Nb1 Si1 [Pnma, no. 62] | PBEsol | elastic Debye temperature 523.1 K
Pd1 Ta1 [P4/mmm, no. 123] | r²SCAN | density 14.81 g/cm³ | mean distance to the nearest neighbour 2.801 Å | lattice constant a 2.801 Å | lattice constant c 4.106 Å | mean distance from the Pd site to its 12 nearest neighbours 2.835 Å
Fe2 Pd1 Ti3 [P4/mmm, no. 123] | GAM | density of states within about 0.4 eV of the Fermi level 0.831 states/eV per atom
Pb1 Se4 Zn3 [P-43m, no. 215] | HSE06 | calculated band gap 0.90 eV
Al6 As1 P5 [C222, no. 21], +2.4% uniaxial deformation along [010] | PBEsol | energy relative to the unstrained cell 3.081 meV/atom | uniaxial stress, positive in tension 2.047 GPa
Br6 N1 O2 P1 [C2/m, no. 12] | r2SCAN+D3(BJ) (remark: doubtful) | electron effective mass 7.52 m_e
Li2 Na1 Rb1 Se2 [P4mm, no. 99], cell parameters taken from RbNaLi2S2 | DD-PBE0 | calculated band gap 3.62 eV
Al1 Cu1 Ga1 [P4/nmm, no. 129] | mBEEF | density of states within about 0.2 eV of the Fermi level 0.273 states/eV per atom | energy relative to the F-43m structure 18.79 meV/atom
ordered BaGa0.5Al0.5 [R3m, no. 160] | LDA (VWN) (remark: doubtful) | mean Fermi velocity 2.322 10⁵ m/s
C1 Co3 Ta8 [P422, no. 89] | OFR2 | density of states within about 0.4 eV of the Fermi level 0.832 states/eV per atom
Cu4 Ge1 Mg2 Zr1 [P4/mmm, no. 123] | PBEsol | volume 15.1 Å³/atom
Y2Ag3 [I4/mmm], on the lattice of Sc2Ag3 | r2SCAN+D3(BJ)-ATM | density of states within about 0.2 eV of the Fermi level 0.571 states/eV per atom
Cu2 Pt1 Zr1 [Cmcm, no. 63] | PBEsol | density of states within about 0.2 eV of the Fermi level 0.544 states/eV per atom | shear modulus (Hill average) 34.12 GPa | Young's modulus (Hill average) 95.46 GPa | Poisson's ratio (Hill average) 0.399 | longitudinal speed of sound in a polycrystal 4.226 km/s | transverse speed of sound in a polycrystal 1.734 km/s
Ba6 S2 Se3 Te1 [C2/m, no. 12] | PET-OMAD-S (machine-learned potential) | formation energy -1.99 eV/atom
LuTaN2O [Pmc21] | PBEsol | lowest optical phonon at the zone centre (negative if imaginary) 73.22 cm⁻¹ | mean electronic relative permittivity 8.781 | long-wavelength refractive index (mean over directions) 2.963
CoNi2Ga [P4/mmm], -3% uniaxial strain along [001] | r²SCAN | density of states within about 0.2 eV of the Fermi level 0.600 states/eV per atom | mean Fermi velocity 2.854 10⁵ m/s | spin polarisation near the Fermi level -62.94 % | largest spin moment on one atom 1.798 μB | energy relative to the unstrained cell 4.349 meV/atom | uniaxial stress, positive in tension -3.773 GPa
Al1 Cu1 Rh2 [P4/mmm, no. 123] | HSE06 (remark: doubtful: differences from other cells or methods may come from unequal k-meshes, smearings or other settings; without LO-TO splitting) | highest zone-center phonon 303 cm-1
Mo1 S8 Ta2 V1 [Pmm2, no. 25] | r2SCAN+D3(BJ) | formation energy -1.19 eV/atom
Ta3 Ti1 [P4/mmm, no. 123] | HSE06 | calculated band gap 0.00 eV
Mg1 O6 Sn2 W1 [R3, no. 146] | r²SCAN (remark: doubtful) | elastic constant C11 152.7 GPa | elastic constant C12 94.88 GPa | elastic constant C13 33.35 GPa | elastic constant C33 142.0 GPa | elastic constant C44 16.80 GPa
Mg2 Sc1 Sn1 [P4/mmm, no. 123], (001) biaxial strain, ε = -1.2% | WC | volume 21.2 Å³/atom
ordered Ta0.2Nb0.8N [Amm2, no. 38], cell parameters taken from TaW4N5 | r2SCAN+SOC | density of states within about 0.2 eV of the Fermi level 0.062 states/eV per atom
Br1 Cl1 I1 La1 [Pm, no. 6] | HSE06 | lowest optical phonon at the zone centre (negative if imaginary) 58.31 cm⁻¹
Mo2 Ta3 [R-3m, no. 166] | PBEsol | elastic constant C33 319.5 GPa | elastic constant C44 115.1 GPa | Poisson's ratio (Hill average) 0.334 | longitudinal speed of sound in a polycrystal 4.922 km/s | transverse speed of sound in a polycrystal 2.459 km/s | elastic Debye temperature 322.1 K
Hf3TiO8 [C2/m] | PBEsol | lowest optical phonon at the zone centre (negative if imaginary) 68.65 cm⁻¹
Al3 Rh1 Ti2 [P3m1, no. 156] | MS-PBEl | volume 16.1 Å³/atom
Ag2CdZrS4 [I-42m] | LDA (remark: doubtful) | hole mass (harmonic mean over directions) 1.516 m_e
Cd5 S1 Se5 Zn1 [R3, no. 146], (0001) biaxial strain, ε = -1% | r2SCAN+rVV10 | volume 26.5 Å³/atom
Be1 Ca1 Ge1 [F-43m, no. 216] | PET-OMat-S (machine-learned potential) | formation energy -0.06 eV/atom
LiNaZnS2 [C2/c] | PBEsol | volume 21.5 Å³/atom
Cl6 Sn1 Zr1 [R-3, no. 148] | HSE12s | calculated smallest direct gap 3.286 eV
RbKS5 [Cm], at 1.5 GPa | PBEsol | calculated band gap 1.31 eV